r2SCAN gives VTi3B4 in Cm a ρ of 4.853 g/cm3, a mean nearest-neighbour (NN) spacing of 2.058 Å, an a-axis length of 6.432 Å, a cell parameter along the b axis of 6.041 Å, a cell parameter along the c axis of 4.486 Å and an interaxial angle β in the conventional cell of 111.0 degrees.